Simulation summary

Calculations on the 193Ir Mössbauer parameters of tetragonal CaYIr4Ge4 (space group P4/mmm) with r²SCAN yield an isomer shift against Ir metal (Ir) of -0.71 mm/s. Calculations on rhombohedral La2Rh6SnB (space group R-3m) with r²SCAN yield a volume of 18.5 Å³/atom. With r²SCAN, we obtain for monoclinic IrPd2Ga8 (space group C2/m) a states at the Fermi level per eV per atom of its element (Ir 5d) of 0.33, a states at the Fermi level per eV per atom of its element (Pd 4d) of 0.22, a states at the Fermi level per eV per atom of its element (Ga 4s) of 0.062 and a states at the Fermi level per eV per atom of its element (Ga 4p) of 0.25. With r²SCAN, we obtain for monoclinic NaLi2SiF8 (space group P2/m) a volume of 10.6 Å³/atom. Calculations on rhombohedral Tl3PaPu3Se8 (space group R-3m) with r2SCAN+rVV10 shifted to the HSE06 gap yield a refractive index at long wavelengths of 2.54, an electronic permittivity of 6.45, a refractive index at 589 nm of 2.66, a birefringence at long wavelengths of 0.213, a birefringence at 589 nm of 0.284 and an onset of direct absorption at 1 per μm of 2.01 eV. Calculations on orthorhombic Cs2KGaSb2 (space group Ibam) with r2SCAN+rVV10 yield a field gradient Vzz (Cs) of -8.39 ×10²¹ V/m², a field gradient's asymmetry (Cs) of 0.41, a quadrupole coupling size (Cs) of 0.696 MHz, a highest NQR line (Cs) of 0.146 MHz, a field gradient Vzz (K) of 2.63 ×10²¹ V/m² and a field gradient's asymmetry (K) of 0.88. With r²SCAN, we obtain for rhombohedral BaCuGe2 (space group R-3m) a unscreened plasma energy of free electrons of 4.14 eV, a least unscreened plasma energy over polarisations of 3.41 eV, a lowest plasmon of 12.09 eV, a sunlight absorbed by an opaque piece of 48 %, a daylight through a 10 nm film of 27 % and a width of hyperbolic range of 0.00 eV. Calculations on orthorhombic ZrTi2Sn (space group Cmcm) with r²SCAN yield a field gradient Vzz (Zr) of -2.95 ×10²¹ V/m², a field gradient's asymmetry (Zr) of 0.04, a quadrupole coupling size (Zr) of 12.5 MHz, a highest NQR line (Zr) of 3.76 MHz, a field gradient Vzz (Sn) of -1.01 ×10²¹ V/m² and a field gradient's asymmetry (Sn) of 0.11. Calculations on rhombohedral La4Mg3Al (space group R-3m) with r²SCAN yield a formation energy of -0.19 eV/atom. With r²SCAN, we obtain for tetragonal Cs2KPdF6 (space group I4/mmm) an electron effective mass of 36.00 m_e. Calculations on tetragonal LaMgNiGe2 (space group P4/nmm) with r²SCAN yield an absorption of a small sphere in water (400 to 700 nm) of 15 μm²/μm³ and an absorption of a small sphere in water (700 to 1350 nm) of 6.4 μm²/μm³. With HSE, we obtain for trigonal AgNi2I6 (space group P-31m) a sizes of the largest moments within atomic spheres (Ni) of 1.55 μB and a sizes of the largest moments within atomic spheres (Ag) of 0.10 μB. Calculations on cubic La4O3N (space group Pm-3m) with r²SCAN yield a unscreened plasma energy of free electrons of 5.57 eV, a lowest plasmon of 2.56 eV, a width of clear window above plasmon of 0.00 eV, a plasmonic quality −ε1/ε2 at 633 nm of 2.4, a sunlight absorbed by an opaque piece of 31 % and a daylight through a 10 nm film of 82 %. Calculations on rhombohedral K2CdZr3S8 (space group R3m) with r2SCAN+rVV10 yield a hole mass (in the ab plane) of 0.66 m_e and a hole mass (along c) of 8.3 m_e. With r²SCAN, we obtain for triclinic CaAl2SiO6 (space group P1) a mean Bader charge (Ca) of 1.62 e, a mean Bader charge (Al) of 2.58 e, a mean Bader charge (Si) of 3.32 e and a mean Bader charge (O) of -1.69 e. Calculations on Y10Ga3Bi3 (space group P-62m) with r²SCAN yield a bulk modulus of 63 GPa. Calculations on monoclinic USb2O6 (space group C2/m) with HSE yield a computed band gap of 2.60 eV. With r²SCAN, we obtain for tetragonal Ir2TiGe (space group I4/mmm) a volume of 14.4 Å³/atom. With r²SCAN, we obtain for PtCu2Ga2 (space group C2/m) a permittivity at 633 nm (ε1) of -7.7 and a permittivity at 633 nm (ε2) of 17. Calculations on monoclinic Ba3Pd2Bi4 (space group C2/m) with r2SCAN+rVV10 yield a states at the Fermi level per eV per atom of its element (Ba 5d) of 0.35, a states at the Fermi level per eV per atom of its element (Pd 4d) of 0.33, a states at the Fermi level per eV per atom of its element (Bi 6s) of 0.020 and a states at the Fermi level per eV per atom of its element (Bi 6p) of 0.49. Calculations on orthorhombic Cs2AgMnCl5 (space group Cmc21) with r2SCAN+U+rVV10 yield a magnetic moment of 0.00 μB/atom. Calculations on Pr3NbO7 (space group Cmcm) with r²SCAN yield a bulk modulus of 136 GPa. With r²SCAN, we obtain for tetragonal Y2MnAg (space group P4/mmm) a plasma frequency of 4.35 eV, a rms Fermi velocity of 4.66 ×10⁵ m/s, a resistivity times mean free path of 13.5 ×10⁻¹⁶ Ω m², a lowest plasma frequency of 4.28 eV, a highest plasma frequency of 4.47 eV and a resistivity times mean free path along best axis of 11.9 ×10⁻¹⁶ Ω m². Calculations on K3NpCl7 (space group Cm) with r2SCAN+U yield a formation energy of -2.19 eV/atom. Calculations on trigonal KCdZnF6 (space group P312) with r²SCAN yield a plasma frequency of 0.38 eV, a rms Fermi velocity of 0.39 ×10⁵ m/s, a resistivity times mean free path of 151 ×10⁻¹⁶ Ω m², a lowest plasma frequency of 0.15 eV, a highest plasma frequency of 0.45 eV and a resistivity times mean free path along best axis of 109 ×10⁻¹⁶ Ω m². Calculations on rhombohedral Tl2InCrCl6 (space group R-3) with r2SCAN+U+rVV10 yield a mean Bader charge (Tl) of 0.77 e, a mean Bader charge (In) of 0.86 e, a mean Bader charge (Cr) of 1.64 e and a mean Bader charge (Cl) of -0.67 e. Calculations on monoclinic CuPtCl4 (space group C2/c) with r2SCAN+U+rVV10 yield a mean Bader charge (Cu) of 1.00 e, a mean Bader charge (Pt) of 0.65 e and a mean Bader charge (Cl) of -0.41 e. With r2SCAN+rVV10, we obtain for C21H17AsO (space group P21) an electron mass (along b) of 2.1 m_e. Calculations on rhombohedral PaOTeBr (space group R3m) with r2SCAN with spin–orbit coupling yield a valence spin splitting of 0.00 meV and a conduction spin splitting of 310 meV. With HSE, we obtain for trigonal CePaVO6 (space group P-31c) a computed least direct gap of 1.62 eV. With r²SCAN, we obtain for YPt2In7 (space group I4/mmm) a colour CIELAB (L*) of 83, a colour CIELAB (a*) of 1, a colour CIELAB (b*) of -4 and a colour CIELAB (C*) of 4. Calculations on hexagonal NaAsO3NH3 (space group P63) with HSE yield a computed least direct gap of 5.98 eV and a computed band gap with spin-orbit coupling of 5.92 eV.